Simulation summary

Calculations on TiNI on N/Ti-terminated TiN(100) with rev-vdW-DF2 yield a shortest Ti–N bond length between adsorbate and surface of 1.94 Å, a minimum Ti(ads)-Ti(surf) bond distance of 2.74 Å, a shortest I–Ti bond length between adsorbate and surface of 3.10 Å, a shortest N–Ti bond length between adsorbate and surface of 1.85 Å, a Ti–I bond length in the adsorbate of 2.74 Å and a Ti–N bond length in the adsorbate of 1.77 Å.